Calculated properties

rhombohedral SrLaPSe (No. 160) by TASK -> calculated band gap Eg 2.0 eV
InAl4PAs4 (R3m) by PBEsol (remark: without LO-TO splitting) -> maximum zone-center phonon frequency (no LO-TO splitting) 427 cm-1
monoclinic indium gallium phosphide (InGa2P3) (No. 9) by r2SCAN -> average bond length from Ga to its 4 closest atoms 2.372 Å
hexagonal K4Na2PBi (No. 187) by HSE06 -> calculated min. direct gap 0.439 eV
tetragonal intermetallic Ti2Li (No. 139) by PBEsol -> volume 18 Å3/atom
CdHg3Se4 (R3m), at 0.5 GPa by LDA -> volume 28 Å3/atom
K2TiRuO6 (Fm-3m) by PBEsol -> lowest zone-centre optic mode frequency (negative when imaginary) 186.7 cm-1, EPC constant λ 0.224, electron mean free path at 300 K 8.174 nm
rhombohedral Mg2Cd5Se2Te5 (No. 160) by B1WC -> calculated band gap Eg 1.3 eV
cubic intermetallic Co3Al (No. 225) by rev-vdW-DF2 -> net spin moment 1.0 μB per atom
cubic intermetallic NbMn4Pb (No. 216) by WC -> N(E) within ~0.2 eV of EF 1.423 states/eV per atom, spin polarization ratio near the Fermi energy -11.25 %, largest single-site spin moment (m_max) 2.495 Bohr magnetons
tetragonal intermetallic FePt2Ni (No. 123), +0.5% biaxial strain in the (001) plane by PBEsol -> N(E) within ~0.2 eV of EF 0.884 states/eV per atom, ⟨vF⟩ 3.250 10⁵ m/s, spin polarization ratio near the Fermi energy -55.06 %, largest single-site spin moment (m_max) 3.175 Bohr magnetons, E_strained − E_unstrained 0.676 meV atom⁻¹, direction-averaged in-plane stress σip (positive for tension) 1.612 GPa
hexagonal sodium iridium telluride (NaIrTe2) (No. 194), -0.75% biaxial strain in the (0001) plane by PBEsol -> volume 26 Å3/atom
tetragonal Cs2HfCl4Br2 (No. 139) by AM05 (remark: doubtful) -> me* 1.78 m₀
AlBN2 (P-4m2), at 2.5 GPa by r2SCAN -> ΔV/V -0.889 %
TeAsBr (P63mc) by r2SCAN+D3(BJ) -> volume 29 Å3/atom
trigonal InAl2As2Bi (No. 156) by PBEsol -> lowest zone-centre optic mode frequency (negative when imaginary) 32.67 cm-1
antiperovskite Ca3PbO by PBEsol -> calculated band gap Eg 0.0 eV
orthorhombic Ta2WCN2 (No. 38) by OFR2 (remark: doubtful: it includes the strain energy of another functional's geometry) -> formation energy per atom -1.0 eV atom⁻¹
tetragonal ordered In0.2Al0.8N (No. 82) by PET-OMAD-S (machine-learned potential) -> lowest zone-centre optic mode frequency (negative when imaginary) 189.7 cm-1, mean phonon thermal conductivity κph at a temperature of 300 K 68.76 W/(m·K), lattice thermal conductivity perpendicular to the c axis at 300 K 72.12 W/(m·K), c-axis lattice thermal conductivity at 300 K 62.06 W/(m·K), average lattice thermal conductivity of the isotopically pure crystal at 300 K 68.97 W/(m·K)
rhombohedral Sr2AuO2Br (No. 166), on the lattice of Sr2AgO2Br by M08-HX -> calculated band gap Eg 6.4 eV
tetragonal Ag2CuSbS4 (No. 82) by optB88-vdW -> volume 23 Å3/atom
rhombohedral ordered Cs1.5Li1.5As (No. 166) by HSE06 (remark: without LO-TO splitting) -> maximum zone-center phonon frequency (no LO-TO splitting) 484 cm-1
rhombohedral ordered Mg0.25Cd0.5Zn0.25Se (No. 160) by HSE03 -> me* 0.13 m₀
monoclinic C2H2O4 (No. 14), at 1 GPa by r2SCAN+D3(BJ) (remark: without LO-TO splitting) -> maximum zone-center phonon frequency (no LO-TO splitting) 2849 cm-1